Simulation summary

When a C atom (in a molecule with no bond to the surface; bonded to H and 2 C) of intact adsorbed acetylacetone (enol) on amorphous SiO2 with 4.1 OH per nm² (coverage 0.69 per nm²) is calculated with PBEsol ΔSCF on r2SCAN+rVV10 geometries (remark: its lab check passed, but had no case like this; one small patch, and a learned potential made the glass; the surface is metastable, as it has a lower form), the core-level C 1s binding energy (from the vacuum level of the adsorbate-free surface, calibrated to one measured line) is 290.09 eV.